| crystal | theory | result |
|---|---|---|
| ZnF₂(110)/Ge(110) heterojunction, coincidence cell 2 | r2SCAN+rVV10 with HSE06 band edges | valence band discontinuity ΔE_v (positive if higher in the film) -4.63 eV; conduction band discontinuity ΔE_c (positive if higher in the film) 0.856 eV |
| Ti₃AlC(100)/NbRh₃(100) stack | r2SCAN+rVV10 | ideal work of separation 4.69 J/m^2; shortest distance across the interface 2.02 angstrom; work function difference (film minus the substrate) -0.299 eV |
| Fddd Ag2SO4(111) on Amm2 BaTiO3(100), fit 2 | r2SCAN+rVV10 with HSE06 band edges | valence band discontinuity ΔE_v (positive if higher in the film) 0.883 eV; conduction band discontinuity ΔE_c (positive if higher in the film) 0.531 eV |
| Sn(100)/TiAl₃(101) stack | r2SCAN+rVV10 | ideal work of separation 2.12 J/m^2; shortest distance across the interface 2.68 angstrom; work function difference (film minus the substrate) -0.365 eV |